DFT results

[PBEsol on HSE06 geometries] wurtzite gallium nitride (space group P63mc), pair made of a missing nitrogen atom and a manganese dopant on a gallium site, charge +2, spin 3/2, about Cs symmetry, nucleus: Ga with 3 N at 1.89 to 1.90 Å, 3.48 Å from the atom with the most spin, mean of 2 alike (remark: may be spin-contaminated; the isotropic part lacks core polarization): isotropic ⁶⁹Ga hyperfine coupling a = -29.2 MHz, axial ⁶⁹Ga hyperfine coupling b (A∥ = a + 2b) = -6.36 MHz
[DD-PBE0 on HSE06 geometries] β-Ga2O3 (space group C2/m), S on O's site, charge +3, spin 1/2, on the O site with 3 Ga at a mean 1.91 Å, about C1 symmetry, nucleus: Ga with 5 O at 1.88 to 2.03 Å, 2.92 Å from the atom with the most spin (remark: this charge is never the stable one; the isotropic part lacks core polarization): isotropic ⁶⁹Ga hyperfine coupling a = -19.9 MHz, axial ⁶⁹Ga hyperfine coupling b (A∥ = a + 2b) = 1.08 MHz
[DD-PBE0 on HSE06 geometries] zinc-blende gallium arsenide (space group F-43m), pair made of an interstitial hydrogen atom and a magnesium dopant on a gallium site, charge -1, spin 1/2, about Cs symmetry, nucleus: Ga with 4 As at 2.44 to 2.46 Å, 7.95 Å from the atom with the most spin (remark: this charge is never the stable one; not fully relaxed; the isotropic part lacks core polarization): isotropic ⁶⁹Ga hyperfine coupling a = 188 MHz, axial ⁶⁹Ga hyperfine coupling b (A∥ = a + 2b) = 5.28 MHz
[PBEsol on HSE06 geometries] zinc-blende gallium phosphide (space group F-43m), pair made of an oxygen dopant on a phosphorus site and a nitrogen dopant on a phosphorus site, charge 0, spin 1/2, about Cs symmetry, nucleus: Ga with 1 N at 2.02 Å and 3 P at 2.38 to 2.40 Å, 3.35 Å from the atom with the most spin (remark: the isotropic part lacks core polarization): isotropic ⁶⁹Ga hyperfine coupling a = 109 MHz, axial ⁶⁹Ga hyperfine coupling b (A∥ = a + 2b) = 4.42 MHz
[r2SCAN on HSE06 geometries] α-alumina (space group R-3c), pair made of an interstitial hydrogen atom and a gallium dopant on an aluminum site, charge 0, spin 1/2, about C3 symmetry, nucleus: Ga with 1 H at 1.86 Å and 6 O at 1.93 to 2.05 Å, part of the defect, 1.86 Å from the atom with the most spin (remark: this charge is never the stable one; the isotropic part lacks core polarization; in a test radical the isotropic part was over 25% off the all-electron value): isotropic ⁶⁹Ga hyperfine coupling a = -122 MHz, axial ⁶⁹Ga hyperfine coupling b (A∥ = a + 2b) = 12.2 MHz
[PBEsol on HSE06 geometries] InGaZnO4 (space group P2/m), Re on Ga's site, Ga and Zn ordered in rows, charge +1, spin 3/2, about C1 symmetry, nucleus: Ga with 4 O at 1.88 to 1.92 Å, 3.18 Å from the atom with the most spin (remark: the isotropic part lacks core polarization): isotropic ⁶⁹Ga hyperfine coupling a = 78.3 MHz, axial ⁶⁹Ga hyperfine coupling b (A∥ = a + 2b) = 1.82 MHz